NaSn8Ge22MoTe32 in Cm, (110) face by r2SCAN+rVV10 → surface energy 0.35 J/m²
CaBi4Si3O13 in P63, (10-11) surface by r2SCAN meta-GGA (remark: may be polar) → surface energy 0.94 J/m²
BaSrCuH4F in Ama2 by r2SCAN+rVV10 → energy of formation -1.20 eV per atom
BeAu2O4 in P4/nmm by r2SCAN+rVV10 → net moment 0.00 μB per atom
Bi3AsS6 in P21/m by HSE06+D3 → net moment 0.00 μB per atom
Bi2Sb3Te5 in Pm by r2SCAN+U+rVV10 → net moment 0.00 μB per atom
Ti2SiSe2 in P-3m1 by r2SCAN meta-GGA → bulk modulus 34 GPa
BaCuSeF in P4/nmm by HSE06 hybrid DFT → volume 20.7 Å³ per atom
BaRu4P3 in P4/mmm by r2SCAN meta-GGA → density 7.49 g/cm³, energy above competing phases 82 meV/atom, cohesive energy 5.44 eV/atom, states at Fermi level 0.67 per eV per atom
La2Mo2O9 in P-1 by r2SCAN+U → computed least direct gap 3.03 eV
ZnGa2GeN4 in P-42m, ion: Cu, by: interstitial, directions: 1 by a search for hops corrected in HSE06 (with a learned potential, which alone relaxed some or all structures) → migration barrier for interstitial Cu along the easiest path, by HSE06 1.33 eV
Fe2AlSi in Fm-3m by r2SCAN meta-GGA (remark: the magnetic order is undecided) → largest atomic moment 0.20 μB, magnetisation 0.10 T, size of the spin polarisation at Fermi level 54 %, lead of parallel spins over the best other order 2.9 meV per magnetic atom